First-principles data

formula & space group & case & functional & remark & mean atomic volume [Å^3/atom] \\
\hline
monoclinic Ni$_{3}$Co$_{3}$Fe & Cm & - & MACE-MPA-0 (machine-learned potential) & - & 11.1 \\
tetragonal InAg$_{2}$BS$_{4}$ & I$\bar{4}$ & - & r²SCAN & - & 20.2 \\
rhombohedral AlMn$_{3}$Zr$_{2}$ & R$\bar{3}$m & at p = 5 GPa & GGA-PBEsol & - & 14.1 \\
tetragonal Al$_{4}$NiCoIr$_{2}$ & P4mm & - & r²SCAN & - & 12.6 \\
monoclinic Pt$_{4}$Sr$_{3}$BaTe$_{4}$ & C2/m & - & r²SCAN & - & 27.2 \\
Mg$_2$NaAlTe$_4$ & I$\bar{4}$2m & - & vdW-DF3-opt2 & - & 33.9 \\
hexagonal Al$_{2}$W & P6$_{4}$22 & - & r²SCAN & - & 15.2 \\
tetragonal CrBaLi$_{2}$O$_{4}$ & I$\bar{4}$2m & all spins aligned parallel & r²SCAN & - & 13.0 \\
tetragonal Ir$_{5}$Ag$_{2}$ & I4/mmm & - & PET-OMat-S (machine-learned potential) & - & 15.4 \\
orthorhombic SnZn$_{5}$Ca$_{5}$Li & Imm2 & - & r²SCAN & - & 23.3 \\
trigonal Al$_{2}$Ca$_{2}$Te$_{5}$ & P$\bar{3}$m1 & (0001) in-plane biaxial strain of -1.6% & r2SCAN+D3(BJ) & - & 31.9 \\
hexagonal Ba$_{3}$As$_{2}$P & P$\bar{6}$2m & - & r²SCAN & - & 35.3 \\
tetragonal Mo$_{5}$Ta$_{3}$ & P4/mmm & - & EAM (force field) & - & 16.4 \\
tetragonal InAlPt$_{4}$Hf$_{4}$Sb$_{2}$ & I$\bar{4}$ & - & r²SCAN & - & 20.8 \\
tetragonal Ni$_{2}$Fe$_{2}$Co$_{3}$Mn & P$\bar{4}$m2 & - & PET-OMat-S (machine-learned potential) & not the ground state & 11.3 \\
rhombohedral C$_{4}$F$_{6}$ & R$\bar{3}$m & at p = 1.5 GPa & LDA & - & 11.1 \\
triclinic Cu$_{2}$B$_{2}$SSe$_{3}$ & P1 & - & GGA-PBEsol & - & 15.8 \\
rhombohedral O & R$\bar{3}$m & at p = 1.5 GPa & CHGNet 0.3.0+D3(BJ) (machine-learned potential) & - & 16.5 \\
orthorhombic Hg$_{4}$CdSe$_{3}$STe & C222$_{1}$ & (010) in-plane biaxial strain of +2% & HSEsol & - & 28.9 \\
tetragonal Cd$_{4}$Sb$_{2}$S & I4/mmm & - & GGA-PBEsol & - & 26.7 \\
CaInAlF6 & P312 & - & rMS-RPBEl & - & 18.5 \\
hexagonal Sc$_{5}$Ge$_{3}$ & P6$_{3}$/mcm & uniaxial strain ε = +0.8% along [1$\bar{1}$00] & r²SCAN & - & 20.2 \\
rhombohedral Na$_{2}$KP & R3m & - & HSE & - & 30.3 \\
cubic AlPtNiTi & F$\bar{4}$3m & - & r2SCAN+rVV10 & - & 13.8 \\